Simulation summary

Hafnium incorporated on the silicon sublattice neighboring an oxygen-site vacancy in quartz (silica) in P3₂21, no. 154 (spin-polarized, total moment 0 μB at charge state +2 and 1 μB at charge state +1, not the lowest-energy structure but a metastable one at charge state +1) was studied in HISS (remark: it has rearranged away from the named sites; one charge is never the lowest (negative U); an unsure charge correction; such values missed their lab check), where its E(q = +2, Req of q = +1) − E(q = +2, Req of q = +2) equals 1.44 eV and its E(q = +1, Req of q = +2) − E(q = +1, Req of q = +1) equals 2.35 eV.
Within r2SCAN meta-GGA, a free-standing (100) nanofilm (thickness 0.76 nm) of rhodium metal (Rh) in Fm3̄m, no. 225 (at 300 K, for charge transport in the [011] direction in a slab of 4 atomic planes) (remark: not checked against measurements; magnetic here, unlike the bulk, perhaps spuriously; functionals differ widely on its moments) is found to have a ballistic electrical conductance per unit transverse length of 17.0 G₀/nm, a specific ballistic conductance Gb/A of 1.73 ×10¹⁵ S/m², a ballistic conductance per unit area relative to bulk of 0.749, an electrical conductivity normalized to the bulk value for the same constant relaxation time of 0.564 and a G↑/(G↑ + G↓) in the ballistic limit (↑ = majority spin) of 39 %.
zinc oxide (ZnO) in P6₃mc, no. 186 (WZ, (0001)[21̄1̄0] shear loading, other σij = 0) was studied in RPBE, where its Cauchy shear stress τ under 1.4% shear deformation equals 0.52 GPa, its Cauchy shear stress τ under 3.5% shear deformation equals 1.30 GPa, its Cauchy shear stress τ under 7% shear deformation equals 2.56 GPa, its Cauchy shear stress τ under 10.5% shear deformation equals 3.74 GPa, its Cauchy shear stress τ under 14% shear deformation equals 4.82 GPa and its Cauchy shear stress τ under 17.5% shear deformation equals 5.75 GPa.
The reaction Si-CH3 + NH3 → Si-NH2 + CH4 of one molecule with one Si-CH3 bond in OSG (SiCOH) with two methyl groups per three Si atoms (modeled as Si₂₇C₁₈O₄₅H₅₄) (mean from a sample of 3 typical bonds) was studied in r2SCAN+rVV10 (remark: this method missed its lab check on reaction energies; the glass is a bond-switching model), where its net reaction energy (zero at infinitely separated molecule and glass, byproduct evolved as free gas, exothermic negative) equals -0.74 eV.
Al_Hf–V_Hf defect complex in Al₃Hf in I4/mmm, no. 139 (Al3Ti-type structure) was studied in PBEsol + transition-state theory with r2SCAN vibrations (remark: the same calculation in r2SCAN missed its lab check on diffusion in compounds; its lowest form is 2 × Hf vacancy plus Al interstitial; an unusually large prefactor, for which the harmonic approximation is untested), where its base-10 logarithm of the c-axis defect diffusivity in cm²/s at 300 °C equals -38.3.
a pair of neutral Kr and Cs atoms in vacuum (lowest-energy electronic solution found, vs. two non-interacting atoms) was studied in scalar-relativistic r2SCAN (remark: not checked against measurements), where its interatomic potential at 0.3 Å equals 11430.0 eV, its interatomic potential at 0.35 Å equals 7803.2 eV, its interatomic potential at 0.4 Å equals 5364.2 eV, its interatomic potential at 0.45 Å equals 3812.1 eV, its interatomic potential at 0.5 Å equals 2812.1 eV and its interatomic potential at 0.6 Å equals 1641.9 eV.
Within scalar-relativistic r2SCAN, a pair of neutral Mo and Sn atoms in vacuum (lowest-lying electronic state obtained) is found to have an E(next) − E(lowest) for the electron configurations found at R = 2.2 Å of 0.46 eV and an E(next) − E(lowest) for the electron configurations found at R = 2.4 Å of 0.06 eV.
Within B3LYP-D4/C-PCM, the second transition state in the aqueous oxidation of the Ge-Si bond of Ge(GeH3)(SiH3)(OH)-SiH3 (a cluster model of SiGe) by HO2⁻ (3 further explicit waters, etchant at 1 mol/L, multistep oxidation; at this point: Ge-Si breaks) is found to have a Ge-Si bond distance (bond to the leaving group) of 3.021 Å and an absolute value of the imaginary frequency of 38 cm^-1.
Within RPBE on r2SCAN geometries, lithium incorporated on the silicon sublattice in molybdenum disilicide (MoSi₂) in I4/mmm, no. 139 (remark: not checked against measurements; may not be converged with the cell's size) is found to have an E_sol(Li), μ_Li = E_bulk(Li), μ_Si = E_bulk(Si) of 0.87 eV.
Within r2SCAN+rVV10, Pca2₁ Hf₀.₅Zr₀.₅O₂ with 3.12% Ca on cation sites, compensated by vacancies on 1.56% of O sites ((001) film, equibiaxial strain -2%, one SQS realization, cell contents Zr₁₆Hf₁₅CaO₆₃) (remark: not checked against measurements) is found to have a lattice parameter a of 5.148 Å, a b-axis lattice constant of 4.944 Å and a unit-cell dimension along the c axis of 5.153 Å.
Within rev-vdW-DF2, AlH₂(CH₃)* on Al-terminated Al₃Ti(110) is found to have a shortest Al_ads–Al_surf distance of 2.65 Å, a d_min(Al–Ti), adsorbate Al to surface Ti of 2.80 Å, a d_min(H–Al), adsorbate H to surface Al of 1.73 Å, a d(Al–C) in the adsorbate of 1.97 Å, a d(C–H) in the adsorbate of 1.10 Å and a d(Al–H) in the adsorbate of 1.82 Å.
La on Hf's site next to interstitial H in monoclinic HfO2 in P21/c (net spin 1 μB at charge +1 and 0 μB at charge 0, in a metastable form at charge 0) was studied in HISS, where its mass-weighted displacement ΔQ between charge states +1 and 0 equals 3.61 amu^½ Å and its largest atom displacement on changing charge state, +1/0 equals 0.22 Å.
the reaction CH2CNHC* → CH2CNC* + H* on Ru(0001) was studied in optB88-vdW//rev-vdW-DF2 (remark: not checked against measurements), where its reaction energy at infinite separation of the adsorbed species equals 0.05 eV.
Within HSE06 on r2SCAN geometries (VASP), Si on Ga's site at the intrinsic stacking fault on (111) in GaAs in F-43m (charge +1, relative to its site in the bulk on the polar fault's lower-energy side) (remark: not checked against measurements; uncertain by about 0.005 eV from the potential step across the fault) is found to have a site energy ΔE in a hexagonal (h) stacking environment, 0.4 Å from the centre of the planar defect towards the cation-terminated face of -0.004 eV, a site energy at 2.9 Å from the fault center toward the anion face (hexagonal stacking) of 0.013 eV and an E_seg (cubic stacking, 3.7 Å from the fault midplane toward the cation face) of -0.013 eV.
The 11 non-hydroxyl O atoms (those within 4 Å of the defect) at interstitial H (charge -1; as a hydroxyl; nearest metals Ga at 2.5 Å, Ga at 2.6 Å, Zn at 2.6 Å, Ga at 2.8 Å and Zn at 2.9 Å) in amorphous InGaZnO4 (cooled at 270 K/ps) was studied in r2SCAN meta-GGA (remark: not checked against measurements; a learned potential made the glass; it may ionize in a larger cell; metals trap two of the electrons, and in HSE06 such forms are almost never as stable as charge +1; without the cell's charged background, about 0.2 eV higher per unit of positive charge), where its initial-state contribution to the mean oxygen 1s binding-energy shift from the same atoms in the absence of the defect equals 0.08 eV.
Si(nPr)(OMe)3 adsorbed on bare Cu(111) (non-dissociative adsorption, θ = 0.67 nm⁻²) was studied in r2SCAN+rVV10, where its deformation energy of the substrate equals 0.07 eV, its E(adsorbate in adsorbed geometry) − E(relaxed free adsorbate) equals 0.12 eV, its E_int between the deformed adsorbate and surface equals -1.48 eV and its nonlocal dispersion contribution to the adsorption energy equals -0.73 eV.
Within r2SCAN meta-GGA, carbon in an interstitial position in diamond-cubic germanium in Fd3̄m, no. 227 (q = +1, spin S = 1/2) (remark: rough, as its electronic state depends on the k-points) is found to have a nearest-neighbor C–Ge distance of 1.86 Å, a C–Ge stretching force constant for the nearest Ge atom of 18.0 eV/Å², an interatomic distance r(C–Ge) to the 2nd through 3rd closest Ge atoms of 1.96 Å and a bond-stretching force constant between carbon and each of its 2nd to 3rd closest germanium atoms of 11.0 eV/Å².
Within HSE06 ΔSCF on r2SCAN+rVV10 geometries, a C atom (bonded to 2 H, N and C; one of 2 alike) of gaseous (diethylamino)trimethylsilane (SiMe3(NEt2)) (single molecule in vacuum) is found to have a C 1s core ionization energy (vacuum-level reference, calibrated using one measured peak) of 291.12 eV and a ΔEB(C 1s) relative to C bound to 4 H in CH₄(g) of 0.28 eV.
the gas-phase oxidative addition Ir(EtCp)(CO) + H2 → IrH2(EtCp)(CO) was studied in ωB97X-D3(BJ), where its molar reaction entropy ΔrS at T = 298 K and p = 1 bar equals -139.4 J/(mol K) and its ZPE contribution to the enthalpy of reaction equals 21.5 kJ mol⁻¹.
Within ωB97M-V/SMD//B3LYP-D4 with no outer waters, aqueous [Co(C2H3O2)(H2O)5]⁺ (octahedral, quartet, ligand bound by 1 carboxyl O; ligand, in any protonation state: acetate) is found to have a HOMO energy of -10.037 eV, an E_LUMO (possibly a diffuse state) of 0.465 eV, an implicit-solvent free energy of solvation of -367.7 kJ mol⁻¹ and a dipole moment about the center of mass of 15.59 D.
Within LAK + Landauer transport, W at the [11̄0]-tilt Σ11 (113) symmetric grain boundary in fcc Ir (dopant on Ir site, 1.17 dopant atoms/nm²) (remark: the same calculation in r2SCAN missed its lab check on pure metals' clean boundaries; may not be converged) is found to have a RA_doped − RA_clean of 0.072 fΩ m², an areal resistance of 0.370 fΩ m², a mean electron reflection probability of 42.6 % and a specific Landauer conductance (per unit area) of 1.151 ×10¹⁵ S/m².
Pca2₁ HfO₂ with 6.25% In on cation sites, compensated by vacancies on 1.56% of O sites ((111) film, 0% biaxial strain, Hf₃₀In₂O₆₃ SQS cell, single domain, axis 1 = long axis, axis 3 ∥ P (fluorite reference)) was studied in r2SCAN+rVV10 (remark: not checked against measurements), where its elastic constant C44 equals 92 GPa, its elastic constant C55 equals 89 GPa and its elastic constant C66 equals 125 GPa.
Within r2SCAN+rVV10//rev-vdW-DF2, the reaction Co(NO)* → Co* + NO* on Si-terminated CoSi2(111) precovered with 2.7 Co per nm² (A = 1.12 nm²) (remark: the same calculation in rev-vdW-DF2 missed its lab check on clean surfaces' barriers; may include the slab's own magnetism; the program warned about an electronic state) is found to have an activation barrier relative to the adsorbed reactant of 1.68 eV and an Ea of the reverse step, with the products adsorbed apart as the reference of 1.71 eV.
C in place of one Co atom in the top plane of the ferromagnetic Co(0001) surface (carbon relaxes away from the ideal site) was studied in RPBE on rescaled rev-vdW-DF2 geometries (remark: the same calculation in rev-vdW-DF2 missed its lab check on pure metals), where its substitutional formation energy (C from CH₄(g) − 2 H₂(g), Co to ferromagnetic solid Co) equals 3.18 eV and its E_segr from a like site at 4.0 Å depth to this site (negative if exothermic) equals -0.59 eV.